Calculated properties

CoNi (Pmma), at 20 GPa by PBEsol+DMFT -> max. long-lived d moment (PM state) 0.850 μ_B, largest instantaneous d-shell magnetic moment 1.604 μ_B, quasiparticle mass renormalization 2.157
Nb3TeI7 (P3m1, trigonal) by PBEsol+DMFT -> max. long-lived d moment (PM state) 0.086 μ_B, largest instantaneous d-shell magnetic moment 1.687 μ_B
FeCoSi (Pnma), +2.4% biaxial strain in the (010) plane, other dimensions held by PBEsol+DMFT -> max. long-lived d moment (PM state) 0.997 μ_B, largest instantaneous d-shell magnetic moment 1.943 μ_B, quasiparticle mass renormalization 2.062
C2CuN2Se2 (P21/c, monoclinic), on the lattice of C2HgN2Se2 by PBEsol+DMFT -> max. long-lived d moment (PM state) 0.044 μ_B, largest instantaneous d-shell magnetic moment 0.367 μ_B, quasiparticle mass renormalization 1.008